DFT results

According to DFT (PBE), a (101)-oriented surface of Zr₂Si (No. 140) (6.2 Å thin film) (remark: doubtful: it includes the strain energy of another functional's geometry) has a specific surface energy of 2.07 J/m².
At the PBE+D3(BJ) level, a (001)-oriented surface of ZnSnO₃ (No. 12) (11.8 Å thin film) (remark: doubtful: it includes the strain energy of another functional's geometry) shows a specific surface energy of 0.95 J/m².
At the DFT (PBE) level, the (100) surface of RuCuAl4 (P4/nmm) (8.3 Å film) shows a specific surface energy of 1.25 J/m².
At the MACE-MPA-0 (machine-learned potential) level, the (11-20) surface of Ga2NP (P3m1) (7.1 Å film) shows a specific surface energy of 0.40 J/m².
According to SevenNet-0 (machine-learned potential), a (110)-oriented surface of MnCuInAl (No. 99) (4.2 Å thin film) has a specific surface energy of 1.01 J/m².
According to MEAM (force field), a (111)-oriented surface of Co (No. 225) (8.1 Å thin film) has a specific surface energy of 1.92 J/m². Measurements on Co (Fm-3m) find a mean surface energy of 1.95 J/m² (solid-vapour, near melting point).
According to DFT (PBEsol), the (010) surface of GeSc2SeTe3 (Imm2) (14.5 Å film) has a specific surface energy of 0.37 J/m².
According to rev-vdW-DF2, the (110) surface of W2GeSi3 (P4mm) (4.6 Å film) (remark: doubtful: it includes the strain energy of another functional's geometry) has a specific surface energy of 2.30 J/m².
At the DFT (PBE) level, the (100) surface of BaLiTeF (P4/nmm) (6.7 Å film) (remark: doubtful: it includes the strain energy of another functional's geometry) shows a specific surface energy of 0.56 J/m².
At the MACE-MPA-0 (machine-learned potential) level, a (110)-oriented surface of B2 TaW (13.8 Å thin film) shows a specific surface energy of 2.95 J/m².
According to DFT-LDA, a (112̄0)-oriented surface of Ga₅P₃As₂ (No. 160) (5.9 Å thin film) (remark: doubtful: it includes the strain energy of another functional's geometry) has a specific surface energy of 0.94 J/m².
According to vdW-DF-cx, a (010)-oriented surface of Sc₄AlN₅ (No. 71) (8.9 Å thin film) (remark: doubtful: it includes the strain energy of another functional's geometry) has a specific surface energy of 1.53 J/m².